the H$_{3}$O⁺-assisted cleavage of the Si–N bond of Si(NH$_{2}$)F$_{2}$-NHSiH$_{3}$ (a Si3N4 model cluster) by HF in water (microsolvated by 3 additional H2O, c(preassociated etchant) = 1 mol/L, associative path) was studied in ωB97M-V/C-PCM//B3LYP-D4 (remark: this method missed its lab check; probably overstates the barrier, as another protonated group would leave first; ωB97M-V's Si-N barriers are far below those from measured etch rates), where its Gibbs free energy barrier at 25 °C (largest rise from the reactants or any preceding minimum, including off-path minima) equals 62.5 kJ/mol and its lg(k/s⁻¹) per bond from Eyring theory at 25 °C and c(preassociated etchant) = 1 mol/L equals 1.8. the aqueous cleavage of the Si-Cl bond of SiCl(OH)2-Cl by OH⁻ (3 further explicit waters, etchant at 1 mol/L, direct path with no adduct) was studied in ωB97M-V/C-PCM//B3LYP-D4 (remark: this method missed its lab check), where its Δ‡G at 25 °C (greatest increase from the reactants or any preceding local minimum) equals 47.9 kJ/mol and its log₁₀(k$_{TST}$/s⁻¹) per bond (25 °C, [etchant] = 1 M) equals 4.4. the reaction in which H$_{2}$O$_{2}$ oxidizes the Si-Si bond of the silicon model cluster SiH(SiH$_{3}$)(OH)-SiH$_{3}$ in water (concerted oxidation with 3 additional explicit waters, etchant concentration 1 mol L⁻¹) was studied in LC-ωPBE-D3(BJ)/SMD//B3LYP-D4 (remark: this method missed its lab check; a lower path may exist), where its Δ‡G at 25 °C (greatest increase from the reactants or any preceding local minimum) equals 126.9 kJ/mol and its log₁₀(k$_{TST}$/s⁻¹) per bond (25 °C, [etchant] = 1 M) equals -9.4. Si–C bond cleavage in the low-k organosilicate cluster model Si(OSiH$_{3}$)$_{3}$–CH$_{3}$ by OH⁻ with N(CH$_{3}$)$_{4}$⁺ in aqueous solution (microsolvated by 3 additional H2O, c(preassociated etchant) = 1 mol/L, associative path) was studied in PBE0-D3(BJ)/SMD//B3LYP-D4 (remark: this method missed its lab check), where its Δ‡G at 25 °C (greatest increase from the reactants or any preceding local minimum) equals 132.9 kJ/mol and its lg(k/s⁻¹) per bond from Eyring theory at 25 °C and c(preassociated etchant) = 1 mol/L equals -10.5. Within r²SCAN-D4/SMD//B3LYP-D4, the splitting of the Si(OH)F-Si bond by OH⁻ at a (100)-type edge atom of a water-solvated ten-atom silicon cage with dangling bonds saturated by hydrogen (3 additional explicit water molecules, 1 M etchant, associative mechanism) (remark: this method missed its lab check) is found to have a Δ‡G at 25 °C (greatest increase from the reactants or any preceding local minimum) of 61.7 kJ/mol and a log₁₀(k$_{TST}$/s⁻¹) per bond (25 °C, [etchant] = 1 M) of 2.0. Within LC-ωPBE-D3(BJ)/SMD//B3LYP-D4, the wet-etch step in which aqueous OH⁻ cleaves the Ge-H bond of the Ge cluster model GeH(GeH$_{3}$)F-H (1 M etchant, 3 more waters treated explicitly, associative channel, distinct from the lowest-lying path found) (remark: this method missed its lab check; rough, as a constrained structure stands in for a saddle; ωB97M-V's barriers for Ge and SiGe are far above those from measured etch rates) is found to have a Δ‡G at 25 °C (greatest increase from the reactants or any preceding local minimum) of 108.9 kJ/mol. F⁻-induced Si–Si bond scission in the silicon model cluster SiHF$_{2}$–SiH$_{3}$ in water (3 additional explicit water molecules, 1 M etchant, associative mechanism) was studied in DLPNO-CCSD(T)/CBS//B3LYP-D4 plus ωB97M-V/SMD solvation (remark: this method missed its lab check), where its Δ‡G at 25 °C (greatest increase from the reactants or any preceding local minimum) equals 73.4 kJ/mol and its log₁₀(k$_{TST}$/s⁻¹) per bond (25 °C, [etchant] = 1 M) equals -0.1. Within r²SCAN-D4/SMD//B3LYP-D4, the aqueous cleavage of the Si-N bond of Si(OH)3-N(SiH3)2 (a cluster model of silicon nitride) by water (helped by H2PO4⁻) (3 further explicit waters, etchant at 1 mol/L, associative path) (remark: this method missed its lab check; ωB97M-V's Si-N barriers are far below those from measured etch rates) is found to have a Δ‡G at 25 °C (greatest increase from the reactants or any preceding local minimum) of 78.9 kJ/mol and a log₁₀(k$_{TST}$/s⁻¹) per bond (25 °C, [etchant] = 1 M) of -1.0.